First-principles data

clean (001) face of TiSi2 in the C54 structure, surface Ti atom (bonded to 8 Si, and to Cl and Mo of the adsorbate; level with the adsorbate-free surface's top heavy atom; one of 2 alike) beside reacted MoCl5 (split into Cl3Mo (on Si and Ti) and 2 × Cl (on Ti)), adsorbed at a surface density of 0.64 × 10¹⁴ per cm² by r²SCAN ΔSCF on r²SCAN+rVV10 geometries (remark: its lab check passed, but had no case like this; the thin slab distorts; the surface is metastable, as it has a lower form; may be in another magnetic state; other products may be lower) → initial-state part of the Ti 2p3/2 shift (relative to the substrate's own line) 0.98 eV